Calculations on Ti2MnIr (P4/mmm) with PET-OMat-S (machine-learned potential) yield a Voigt–Reuss–Hill shear modulus of 98.00 GPa, a Young's modulus (Voigt–Reuss–Hill average) of 253.4 GPa, a c11 of 358.1 GPa, a c12 of 116.8 GPa, a c13 of 126.2 GPa and a c33 of 380.1 GPa.